Crystal  System  Functional  Shortest distance from the molecule's H to an inhibitor's H [Å]  Height of the precursor's Zr above the undisturbed layer's top heavy atom [Å]  Net Bader charge of the adsorbed molecule [e]
bare W(110)  (cyclopentadienyl)tris(dimethylamido)zirconium adsorbed on a full inhibitor layer of butanethiol (bound by BuSH → C4H9S* + ½ H2; 6.1 per nm²), 1.48 nm² cell  r²SCAN+rVV10  2.26  4.5  0.01